Computed values

Q: What does HSE06-D3//r2SCAN+rVV10 give for HF on clean amorphous Al$_{2}$O$_{3}$ (coverage 0.90 per nm², reacted: split into F (on Al) and H (on O), 1 F-H bond opened) (remark: not checked against measurements; one small patch, and a learned potential made the glass; other products may be lower)?
A: The reaction energy for chemisorption from the gas, with reaction at the surface (negative = exothermic) is -2.52 eV.

Task: estimate the rev-vdW-DF2//r2SCAN+rVV10 result for SiCl4 adsorbed on bare Si(111), with adatoms and rest atoms (2×2) (coverage 0.65 per nm², reacted: split into SiCl3 (on Si) and Cl (on Si), 1 Si-Cl bond opened) (remark: the same calculation in r2SCAN+rVV10 missed its lab check; other products may be lower).
Answer: reaction energy for chemisorption from the gas, with reaction at the surface (negative = exothermic) -2.21 eV